DFT results

DFT-PBEsol predicts that the (100) surface of SrCuZnGe2 (I-4m2) (8.5 Å thin film) has an average nearest-neighbour interatomic distance of 2.591 angstrom, a film thickness t from the outermost nuclear positions of 6.749 angstrom and a min. internuclear distance of 2.400 angstrom.
DFT-PBEsol gives the (010) surface of BeZn2S2Se (Imm2) (16.7 Å thin film) an EA of 3.25 eV.
DFT-HSE06 predicts that HfTi3O8 (P1) has a calculated energy gap of 3.81 eV.
DFT-PBEsol predicts that the (110) surface of HfZrN2 (P4/mmm) (9.1 Å thin film) has a mean density of states in a window of roughly ±0.2 eV centred on EF of 0.412 states/eV per atom.
DFT-PBE predicts that a neutral O interstitial (O_i) in wurtzite AlN (supercell of 36 atoms, under aluminum-rich conditions) has a ΔEf of 1.41 eV.
PBE+D3(BJ) predicts that SiGe3C2O4 (C2) has a conduction-band effective mass of 0.39 m₀.
DFT-PBE gives BaTaO3 (Pm-3m) a mean density of states in a window of roughly ±0.4 eV centred on EF of 0.241 states/eV per atom, a Hill shear modulus of 92.84 GPa, a Hill-averaged Young's modulus of 237.1 GPa, a C11 of 337.5 GPa, a C12 of 96.64 GPa and a C44 of 77.94 GPa.
SevenNet-l3i5 (machine-learned potential) gives a neutral native N interstitial (N_i) in willemite-II Si3N4 (I-43d) (supercell of 56 atoms, under nitrogen-rich conditions) a ΔEf of 4.47 eV.
DFT-PBE predicts that Al5InAs3P3 (P1) (remark: doubtful: it includes the strain energy of another functional's geometry) has an E_f of -0.50 eV atom⁻¹.
PBE+D3(BJ) gives In4TeSe2S (P3m1) a lattice parameter along the a axis of 4.072 angstrom and a cell parameter along the c axis of 16.64 angstrom.
DFT (LDA) gives an ultrathin sheet of 1T-HfSe2 (P-3m1) (1 layer thick) an E_f of -1.27 eV atom⁻¹.
PET-OMAD-S (machine-learned potential) predicts that As substituting for Si (site 4 of 9) in GeSi9 (R3m) (1 in 27) has a substitutional energy of 0.46 eV.
DFT-r2SCAN predicts that CoNiSi4 (C2/m) has a volume per atom of 12.6 Å³ per atom.
DFT-r2SCAN predicts that a neutral Nb-on-Hf antisite in HfNbC2 (P4/mmm) (32-atom cell) has a mean density of states in a window of roughly ±0.4 eV centred on EF of 0.273 states/eV per atom.
revPBE predicts that the (001) surface of PdSn4 (Ccce) (9.8 Å thin film) has a γ_surf of 0.57 J/m2.
DFT-HSE06 gives a neutral vacancy on the Bi sublattice (VBi) (site 1 of 2) in a sheet of Bi2InSbTe6 (supercell of 20 atoms) a calculated largest gap near EF of 0.753 eV and a calculated highest occupied to lowest unoccupied eigenvalue gap of 0.000 eV.
DFT-PBE predicts that neutral antisite Ti on the Si sublattice (TiSi) in TiSiGe (P2/c) (supercell of 24 atoms) has a mean density of states in a window of roughly ±0.4 eV centred on EF of 0.475 states/eV per atom.
DFT (LDA) gives YIn3N4 (Pm-3m) a lattice parameter along the a axis of 4.672 angstrom.
DFT-PBEsol gives Sr2HfSnO6 (Pmna) (remark: doubtful) a hole effective mass (harmonic mean over directions) of 2.022 m₀.
DFT-PBEsol gives Zn2Sc3GaO8 (R-3m) a calculated energy gap of 2.76 eV.
PW91 predicts that the (100) surface of Rh2CoNi2Al5 (C2/m) (5.9 Å thin film) (remark: doubtful: it includes the strain energy of another functional's geometry) has a γ_surf of 1.92 J/m2.
DFT-PBEsol gives a neutral vacancy on the B sublattice (VB) (next to 3 N) in B6PN5 (P31m) (supercell of 36 atoms) (remark: doubtful: the moment doesn't fit the electron count, so bands are partly filled on this k-mesh) a total spin moment per cell of 0.778 μ_B and a highest spin moment of any atom of 0.135 μ_B.
r²SCAN+rVV10 predicts that the (11-20) surface of HfZr (P-6m2) (6.4 Å thin film) has a vacuum work function of 3.13 eV.
DFT-HSE06 gives BiSb3Se2Te4 (Cm) (remark: doubtful: the step to a band edge, which was taken from another method's bands, may not hold here) a calculated energy gap of 0.00 eV.